Computed values

Formula & Space group & Case & Theory & Result \\
\hline
Ba2Cu3AgO4 & C2/m & - & r²SCAN+rVV10 & average volume per atom 17 Å³ per atom \\
W₂InGaO₈ & Imm2 & 3 GPa & r²SCAN-L & calculated bandgap energy 0.0 eV \\
BaSn₂Te₃ & P3̄m1 & - & GGA-PBEsol & calculated direct band gap 0.639 eV \\
Sr₈RuIr₃ & Pm3̄m & - & HSE & average DOS within approximately ±0.4 eV of the Fermi level 0.602 states/eV per atom; Voigt–Reuss–Hill shear modulus 14.51 GPa; Young's modulus (Voigt–Reuss–Hill average) 38.60 GPa; highest zone-center phonon frequency of the computed cell 153.2 cm^-1; Poisson's ratio (Hill) 0.330; polycrystalline longitudinal sound velocity 3.082 km/s \\